DFT results

tetragonal zinc cobaltite [P4122, #91]
functional: r²SCAN
magnetic moment per atom: 0.00 μB/atom

orthorhombic B3 Nb1 W5 [Ima2, #46]
functional: r2SCAN+rVV10
crystallographic density Dx: 15.52 g/cm3
energy above the convex hull of competing phases: 51 meV per atom
crystal binding energy relative to isolated atoms: 7.85 eV/atom
DOS at the Fermi level: 0.49 per eV per atom

triclinic Ca1 Ge3 Se4 [P1, #1]
functional: B3LYP
remark: without LO-TO splitting
ω_max(Γ): 199 cm-1

tetragonal Co4 O12 Si3 [I-42d, #122]
functional: r²SCAN
bulk modulus B: 220 GPa

trigonal Fe2 Ru1 Ti3 [P-3m1, #164]
functional: r²SCAN
volume: 13.3 Å³/atom

MgZn2N2 [P-3m1], wavelength: 470, thickness: 500, diameter: 20, bias: 1.2, gap: HSE06, bands: semilocal
functional: AMSET (on r2SCAN's bands)
μn (photodiode): 1034.8 cm²/(V s)
mobility μp of holes in the photodiode material: 35.6 cm²/(V s)

cubic Co7 Fe1 [Fm-3m, #225]
functional: r²SCAN
magnetic moment per atom: 1.94 μB/atom

orthorhombic Al4 In1 N5 [Cmc21, #36], temperature: 300, grain: 20
functional: HSE06
c-axis κl at room temperature obtained by solving the BTE at the HSE06 level: 74.85 W/mK

triclinic Ba7 C6 Ca1 N20 O15 Si12 Sr1 [P1, #1], gap: own, wavelength: 546, thickness: 500
functional: r²SCAN
calculated Kane parameter Ep for the transition across the lowest direct bandgap: 0.01 eV

monoclinic Ag2 Cr3 Hf4 O24 Si3 [C2, #5]
functional: r²SCAN
volume: 15.5 Å³/atom

monoclinic Br2 Cl1 I3 Nb1 Tl1 [Cc, #9], (1 0 0)-oriented surface
functional: r2SCAN+rVV10
γ_surf: 0.18 J m-2

tetragonal Br5 K1 Sn2 [I4/mcm, #140]
functional: HSE06
calculated energy gap: 2.98 eV

monoclinic Cu2 O4 Y1 [C2/c, #15]
functional: r2SCAN+U with independent particles and r2SCAN+U's gap, where absorption reaches 1 per μm
remark: by direct transitions alone, 0.07 eV above the indirect gap
E(α = 1 μm⁻¹): 0.85 eV

tetragonal Er1 Ru4 Ta1 Zr2 [P4/mmm, #123], (1 0 0)-oriented surface
functional: r²SCAN
γ_surf: 2.19 J m-2

trigonal Ag1 Al1 In2 Te4 [P3m1, #156], (0001)-oriented surface
functional: r²SCAN
γ_surf: 0.03 J m-2

orthorhombic Cd1 Sb2 Te3 Zn3 [P2221, #17], (0 1 1)-oriented surface
functional: r2SCAN+rVV10
γ_surf: 0.44 J m-2